Simulation summary

Task: estimate the DD-PBE0 result for fluorine incorporated in place of oxygen in a low-density amorphous InGaZnO$_{4}$ network (mass density 4.75 g/cm³) (O site with Ga–O = 1.82 Å and In–O = 2.07, 2.17 Å before defect formation, E$_{F}$ = E$_{CBM}$, chemical potentials from ½F$_{2}$ and ½O$_{2}$) (remark: a learned potential made the glass; not checked against measurements; one site in one model).
Answer: formation energy (charge +1) 0.11 eV and formation energy (charge -1) -1.14 eV

Q: What does transition-state theory on r²SCAN+rVV10 give for the reaction O-H* + Ru(acac)2(CO)2 → O-Ru(acac)(CO)2* + Hacac (Ru(acac)2(CO)2 = bis(acetylacetonato)dicarbonylruthenium) on methylated a-SiO$_{2}$ slab modeling SiOCH, bearing 2.8 Si-CH$_{3}$ groups and 1.4 OH groups per nm² (A = 1.45 nm², P = 10 Pa) (remark: this method missed its lab check on sticking probabilities; one patch of a glass that a learned potential made; the slab may have a lower form)?
A: The log10 of the prefactor of the reaction from the adsorbed state in s⁻¹ (250 °C) is 12.5 and the log10 of the rate constant of the reaction from the adsorbed state in s⁻¹ (250 °C) is 0.5.